pyrite-type tin dioxide in Pa$\bar{3}$; HISS; lowest optical phonon at the zone centre (negative if imaginary): 127.2 cm⁻¹
BaNa$_{2}$S$_{2}$ in P$\bar{3}$m1; PBEsol; lowest optical phonon at the zone centre (negative if imaginary): 104.3 cm⁻¹; mean lattice thermal conductivity at 300 K: 2.812 W/(m K); lattice thermal conductivity across the c axis at 300 K: 3.031 W/(m K); lattice thermal conductivity along the c axis at 300 K: 2.375 W/(m K); mean lattice thermal conductivity at 300 K with a single isotope of each element: 2.818 W/(m K); mean electronic relative permittivity: 4.175
Cd3Se2Te in P3m1, +3% biaxial strain in the (0001) plane, other dimensions held; r²SCAN; lowest optical phonon at the zone centre (negative if imaginary): 21.06 cm⁻¹
C54 Al$_{2}$Ru, -1% biaxial strain in the (100) plane; rev-vdW-DF2; lowest optical phonon at the zone centre (negative if imaginary): 124.8 cm⁻¹